CaTaIr2 (P4/mmm); r2SCAN; nearest-neighbour Ta–Ir distance: 2.68 Å; nearest-neighbour Ca–Ca distance: 3.13 Å
NdSbTe (P4/nmm), 121Sb Mössbauer spectrum; r2SCAN+rVV10; δIS (Sb, rel. to InSb): -1.10 mm/s; antimony nuclear quadrupole coupling e²Qq: 19.60 mm/s; electric field gradient Vzz at Sb: -44.7 ×10²¹ V/m²; asymmetry parameter of the electric field gradient at Sb: 0.00
Pd3PtAs8 (R-3); r2SCAN; Fermi-level density of states g(EF) in the presence of SOC: 0.08 per eV per atom
SrMnOS (Pnma); r2SCAN; magnitude of the Mn quadrupole coupling constant: 55.5 MHz; highest ν_NQR(Mn): 16.2 MHz; electric field gradient Vzz at O: 3.07 ×10²¹ V/m²; asymmetry parameter of the electric field gradient at O: 0.57; magnitude of the O quadrupole coupling constant: 1.90 MHz; highest ν_NQR(O): 0.541 MHz
Sr8Fe8O23 (I4/mmm); r2SCAN+U; Im ε_inter at ħω = 0.5 eV: 18; Im ε_inter at ħω = 0.75 eV: 6.9; Im ε_inter at ħω = 1 eV: 6.2; Im ε_inter at ħω = 1.25 eV: 5.3; Im ε_inter at ħω = 1.5 eV: 5.0; Im ε_inter at ħω = 2 eV: 4.8
CsKNaAs (P-3m1); r2SCAN+SOC; valence-band spin splitting Δv: 0.00 meV; α (VB spin splitting): 0.00 eV Å; spin splitting of the conduction band: 0.00 meV; spin-splitting coefficient αCB: 0.00 eV Å
NaLiGe2Cl6 (R3); HSE06; theoretical electronic band gap: 4.60 eV
K4RhIr3Se8 (R-3m), 193Ir Mössbauer spectrum; r2SCAN; Ir Mössbauer isomer shift with respect to iridium metal: -0.97 mm/s
CaNiFeO(PO4)2 (Pnma); r2SCAN+U; net magnetization: 0.29 Bohr magnetons per atom
thortveitite-type indium germanate; r2SCAN shifted to the HSE06 gap; direct absorption edge (α = 1 μm⁻¹): 3.97 eV; theoretical absorption onset relative to the band gap: 0.11 eV; direct absorption edge (α = 10 μm⁻¹): 5.13 eV; coefficient of direct absorption for 589 nm light: 0.00 per μm; ideal solar cell efficiency for a 0.5 μm thick absorber with direct absorption only: 0.1 %
Y3Cu2Ag (P4/mmm); r2SCAN; K0: 74 GPa
Li6AuSn (R-3m); r2SCAN; resistivity–mean free path product along the worst axis: 36.8 ×10⁻¹⁶ Ω m²
Nb12RuSn3 (Pmmm), 99Ru Mössbauer spectrum; r2SCAN; Ru Mössbauer isomer shift with respect to ruthenium metal: 0.14 mm/s; ruthenium nuclear quadrupole coupling e²Qq: -0.09 mm/s; electric field gradient Vzz at Ru: -1.13 ×10²¹ V/m²; asymmetry parameter of the electric field gradient at Ru: 0.09
C13H12ClNO (P-1); r2SCAN+rVV10; magnitude of the N quadrupole coupling constant: 4.16 MHz; highest ν_NQR(N): 3.42 MHz; electric field gradient Vzz at Cl: 34.7 ×10²¹ V/m²; asymmetry parameter of the electric field gradient at Cl: 0.08; magnitude of the Cl quadrupole coupling constant: 68.5 MHz; highest ν_NQR(Cl): 34.3 MHz
Nb4CAs2 (Pbam); r2SCAN; mean atomic volume: 16.0 Å3/atom
SrPt2ZnGa (I-4m2); r2SCAN; Im ε_inter at ħω = 3 eV: 11; Im ε_inter at ħω = 5 eV: 4.9